{"formula": "diamond cubic Si", "sg": "Fd-3m", "case": "Cd on Si's site, charge +1, spin 3/2, about Td symmetry, nucleus: Si with 4 Si at 2.35 to 2.36 Å, 5.97 Å from the atom with the most spin, mean of 12 alike", "xc": "r²SCAN on HSE06 geometries", "net spin on the atom (in its Voronoi cell) [electrons]": 0.036}